Calculated properties

formula  system  method  remark  result
reaction HCOOH* → HCO* + OH* on Ru(10-15) precovered with 1.2 dmbd per nm²  1.69 nm² cell, dmbd: 2,3-dimethylbutadiene  harmonic transition-state theory on optB88-vdW//rev-vdW-DF2  the same calculation in rev-vdW-DF2 missed its lab check on clean surfaces' barriers  log10 of the backward rate constant in s⁻¹ (300 °C, per site at unit coverages) 0.5
decomposition of SiH2Cl2* to SiHCl2* + H* over silicon-terminated CoSi2(111) with preadsorbed cobalt (5.4 atoms/nm²)  lateral cell area: 1.12 nm²  harmonic transition-state theory on r²SCAN+rVV10//rev-vdW-DF2  the same calculation in rev-vdW-DF2 missed its lab check on clean surfaces' barriers; may include the slab's own magnetism  log10 of the backward rate constant in s⁻¹ (300 °C, per site at unit coverages) 10.7; log10 of the reaction probability per collision from the gas (300 °C) 0.0